Task: estimate the PBEsol result for In substituting for Al in PtCuAl4 in I422 (1 in 16).
Answer: density of states N(E) averaged over approximately E_F ± 0.4 eV 0.373 states/eV per atom

Task: estimate the PBE result for a neutral Cr vacancy in CrN in I4/mmm (32-atom cell) (remark: doubtful).
Answer: density of states N(E) averaged over approximately E_F ± 0.4 eV 0.653 states/eV per atom and spin polarisation of the electronic states near the Fermi level 3.40 %

Task: estimate the PBE+D3(BJ) result for hexagonal SbTaS2Se2 in P-6m2, #187.
Answer: density of states N(E) averaged over approximately E_F ± 0.4 eV 0.550 states/eV per atom

Task: estimate the optB88-vdW result for orthorhombic PtSi in Pnma.
Answer: density of states N(E) averaged over approximately E_F ± 0.4 eV 0.236 states/eV per atom

Task: estimate the optB88-vdW result for monoclinic PdLiPt3 in P2/m, #10.
Answer: density of states N(E) averaged over approximately E_F ± 0.4 eV 0.811 states/eV per atom

Q: What does r2SCAN+D3(BJ) give for a neutral Sn self-interstitial in alpha-SnO in P4/nmm, #129 (32-atom supercell)?
A: The density of states N(E) averaged over approximately E_F ± 0.4 eV is 0.158 states/eV per atom.

Q: What does r2SCAN give for a neutral vacancy on the Nb sublattice in hexagonal NbTaN2 in P-6m2, #187 (36-atom supercell)?
A: The density of states N(E) averaged over approximately E_F ± 0.4 eV is 0.178 states/eV per atom.

Task: estimate the r2SCAN result for hexagonal Al3TiC3 in P6_3/mmc, #194.
Answer: density of states N(E) averaged over approximately E_F ± 0.4 eV 0.211 states/eV per atom

Task: estimate the PBE result for Pb substituting for Tl in Tl in P63/mmc (under -1% of biaxial strain in the (0001) plane, 1 in 36).
Answer: density of states N(E) averaged over approximately E_F ± 0.4 eV 0.458 states/eV per atom

Q: What does r2SCAN+SOC give for SnPb2Ge3 in I-4m2 (remark: doubtful)?
A: The density of states N(E) averaged over approximately E_F ± 0.4 eV is 0.113 states/eV per atom.

Task: estimate the PBE result for Mn on the Ti site in rhombohedral TaTiC2 in R-3m, #166 (1 in every 7 substituted).
Answer: density of states N(E) averaged over approximately E_F ± 0.4 eV 0.318 states/eV per atom, spin polarisation of the electronic states near the Fermi level 0.08 %, total magnetization of the cell 2.081 μ_B and highest spin magnetic moment among all atomic sites 2.418 μ_B

Q: What does r2SCAN give for Hf substituting for Sr in SrCa5 in C2/m (1 in 6)?
A: The density of states N(E) averaged over approximately E_F ± 0.4 eV is 1.172 states/eV per atom.

Task: estimate the PBE+D3(BJ) result for Br substituting for Se (site 1 of 4) in Mo3NbS4Se4 in P3m1 (1 in 12).
Answer: density of states N(E) averaged over approximately E_F ± 0.4 eV 0.308 states/eV per atom

Q: What does r2SCAN give for orthorhombic MoW in Amm2, #38?
A: The density of states N(E) averaged over approximately E_F ± 0.4 eV is 0.504 states/eV per atom.

Task: estimate the PBEsol result for tetragonal Fe2BaAs2 in I4/mmm, #139.
Answer: density of states N(E) averaged over approximately E_F ± 0.4 eV 0.743 states/eV per atom

Q: What does PBE give for ZrCuSiAs in P4/nmm?
A: The density of states N(E) averaged over approximately E_F ± 0.4 eV is 0.207 states/eV per atom.

Task: estimate the PBE result for P substituting for Ge in Sn2CGe in R3m (25% P).
Answer: density of states N(E) averaged over approximately E_F ± 0.4 eV 0.218 states/eV per atom

Q: What does optB88-vdW give for Si2GeC in P-4m2?
A: The density of states N(E) averaged over approximately E_F ± 0.4 eV is 0.188 states/eV per atom.

Task: estimate the PBE+D3 result for Zn on the Al site in rhombohedral CuAl in R-3m, #166 (1 in every 16 substituted).
Answer: density of states N(E) averaged over approximately E_F ± 0.4 eV 0.310 states/eV per atom

Task: estimate the PBEsol result for neutral antisite Nb on the Al sublattice (next to 8 Al, 3 Nb and 1 Ta) in monoclinic Al6NbTa in C2/m, #12 (24-atom supercell).
Answer: density of states N(E) averaged over approximately E_F ± 0.4 eV 0.330 states/eV per atom

Task: estimate the PBE result for a neutral Al-on-Mg antisite in MgMo4Al in C2/m (36-atom cell).
Answer: density of states N(E) averaged over approximately E_F ± 0.4 eV 0.723 states/eV per atom

Q: What does r2SCAN+rVV10 give for a neutral vacancy on the Te sublattice (next to 1 Mo and 2 Ti) in orthorhombic Mo2TiWTe8 in Pmm2, #25 (24-atom supercell)?
A: The density of states N(E) averaged over approximately E_F ± 0.4 eV is 0.215 states/eV per atom.

Task: estimate the r2SCAN result for Pb3C2Ge in P3m1.
Answer: density of states N(E) averaged over approximately E_F ± 0.4 eV 0.187 states/eV per atom

Q: What does PBE give for GaSb in I-4m2?
A: The density of states N(E) averaged over approximately E_F ± 0.4 eV is 0.432 states/eV per atom.